aqueous [Ge(HPO4)(H2PO4)(OH)3(H2O)]²⁻, octahedral, singlet, ligand bound by 2 phosphoryl O, protonated at phosphoryl O ×3; ligand, in any protonation state: phosphate | ωB97M-V/SMD//B3LYP-D4 with no outer waters | Ge IAO atomic charge: 1.68 e | total IAO charge on coordinated HPO4: -1.35 e | total IAO charge on coordinated H2PO4: -0.92 e | mean IAO fragment charge per hydroxido ligand: -0.51 e | net IAO charge on the coordinated water molecule: 0.11 e | highest IAO charge on any H atom: 0.426 e
aqueous [Ge(C2H3O2)2(OH)4]²⁻, octahedral, singlet, ligand bound by 2 carboxyl O; ligand, in any protonation state: acetate | ωB97M-V/SMD//B3LYP-D4 with no outer waters | Ge IAO atomic charge: 1.64 e | mean intrinsic atomic orbital charge per acetate ligand: -0.66 e | mean IAO fragment charge per hydroxido ligand: -0.58 e | highest IAO charge on any H atom: 0.381 e
[Ge(C3H2O4)2(OH)2]²⁻ in aqueous solution, octahedral, singlet, ligand bound by 4 carboxyl O; ligand, in any protonation state: malonate | ωB97M-V/SMD//B3LYP-D4 with no outer waters | Ge IAO atomic charge: 1.68 e | mean intrinsic atomic orbital charge per malonate ligand: -1.31 e | mean IAO fragment charge per hydroxido ligand: -0.53 e | highest IAO charge on any H atom: 0.393 e